First-principles data

Formula & Case & Theory & Remark & Result \\
\hline
amorphous Ga$_{2}$O$_{3}$ (a-Ga$_{2}$O$_{3}$) & O atom (of a hydroxyl; neighbours Ga at 1.96 Å (which has 5 O), Ga at 1.99 Å (5 O); H at 0.988 Å; 0.99 Å from the defect) at interstitial H (charge -1; as a hydroxyl; nearest metals Ga at 2.4 Å, Ga at 2.6 Å, Ga at 2.6 Å, Ga at 2.7 Å and Ga at 2.8 Å) & r²SCAN & such values missed their lab check; a learned potential made the glass; metals trap two of the electrons; includes a lasting rearrangement of the glass & ¹⁷O NMR quadrupolar coupling parameter C_Q -4.82 MHz; EFG asymmetry parameter η 0.80 \\
Cl-modified Si(100) (10.2 Cl nm⁻² added to the bare p(2×2) buckled-dimer reconstruction) & one impact of a neutral 50 eV Ar atom, normal incidence, aimed 0.1 Å from the highest atom (Cl), path passing 0.10 Å from Cl 1.0 Å above the top and 1.68 Å from Si at the top, slab at 0 K & r²SCAN & not checked against measurements; not converged with the k-mesh; a longer run might end differently; one trajectory, not a mean & reaction energy for initial slab + free projectile → relaxed slab + outgoing species at rest 7.22 eV \\